DFT results

Crystal & Case & Method & Remark & Result \\
\hline
SiH₃Cl(ads) → SiH₂Cl(ads) + H(ads) on iPr-amd-precovered (1.3 nm⁻²) Co/Si-terminated CoSi(100) & 1.56 nm² cell, iPr-amd: N,N'-diisopropylacetamidinate & RPBE//rev-vdW-DF2 & it may split as it lands & activation barrier relative to the adsorbed reactant 0.35 eV \\
surface reaction SiH₂Cl₂* → SiHCl₂* + H* on the (110) face of CsCl-type RuSi with mixed Ru–Si termination and 6.2 preadsorbed CO per nm² & surface cell area 0.97 nm² & r²SCAN+rVV10//rev-vdW-DF2 & the same calculation in rev-vdW-DF2 missed its lab check on clean surfaces' barriers & activation barrier relative to the adsorbed reactant 0.62 eV; E_a of the reverse step, with the products adsorbed apart as the reference 1.07 eV; transition-state energy referenced to the vapour-phase reactant -0.68 eV; ΔΔE_TS (covered − clean, each vs. gas phase) 0.83 eV \\